Computed values

Crystal & Space group & Case & Functional & Remark & Thermopower S with 1e+18 carriers/cm³ at 900 K [μV/K] & Thermopower S with 1e+19 carriers/cm³ at 900 K [μV/K] & Thermopower S with 1e+20 carriers/cm³ at 900 K [μV/K] & Thermopower S with 1e+21 carriers/cm³ at 900 K [μV/K] \\
\hline
C$_{20}$H$_{26}$O$_{16}$Zn$_{2}$ & P$\bar{1}$, No. 2 & p-type carriers & HSE06 + spin-orbit coupling & The holes are so heavy that they may hop rather than move in bands, which the calculation assumes & 723 & 524 & 324 & 107 \\